First-principles data

At the r²SCANh level, LiMoS2 (space group P-1, #2) (remark: the crystal is unstable) shows a ΔE_hydrolysis (to H2S) of -0.14 eV per H₂O.